Compound & Space group & Method & Result \\
\hline
yttrium cobalt chloride Y$_6$CoCl$_{10}$ & P$\bar{1}$, No. 2 & r2SCAN+rVV10 & DOS effective mass m$_d$* of the conduction band 11 m_0; conduction band effective density of states N$_c$ at room temperature 8.6e+20 cm^-3; separation between the lowest conduction band and the next one of the same spin 0.49 eV; hole effective mass m$_h$* 1.9 m_0; density-of-states mass m$_d$* for holes 1.9 m_0; effective density of states in the valence band at room temperature 6.4e+19 cm^-3 \\
nickel manganese iron sulfide NiMnFeS$_3$ & P2$_1$/m, No. 11 & r2SCAN+rVV10 & volume dependence of the magnetic moment, ∂ln m/∂ln V 0.41; incompressibility K 28.8 GPa \\